Computed values

* ordered Ba0.25Sr0.25Ca0.5F2 in No. 10: DFT (PBE) electron band mass 0.53 m0
* SrTaNO2 in Pmc21, (010) surface, 11.5 Å film: r2SCAN meta-GGA ionization potential (IP) 5.68 eV
* HfSTe in No. 186, nanosheet, 3 layers: DFT (PBE) N(E) within ~0.2 eV of EF 0.301 states/eV per atom
* InGaAl4As6 in No. 3: rSCAN theoretical widest gap in the density of states around EF 1.679 eV, theoretical E_LUMO − E_HOMO 1.679 eV
* L10 NiCu in No. 123: DFT (PBEsol) average vF 2.943 10⁵ m/s
* ordered RbTe0.5S0.5 in No. 143, bromine dopant on a tellurium site (site 3 of 3), 1 in 9: DFT-LDA (remark: doubtful: it includes the strain energy of another functional's geometry) substitution energy -1.92 eV
* TiVO4 in Pmn21, (100) surface, 5.6 Å film: PBE+U largest local magnetic moment (spin contribution) 0.976 μ_B
* ordered Cd0.5Hg0.5Te in No. 160, indium dopant on a mercury site, 1 in 7: LAK (remark: doubtful: it includes the strain energy of another functional's geometry) substitution energy -0.79 eV